Computed values

Al3B2As5 (Imm2, #44) | GGA-PBEsol (remark: doubtful) | mean electron mass: 0.30 electron masses
Be2LiGaSe4 (I-42m) | LDA | mean electron mass: 0.45 electron masses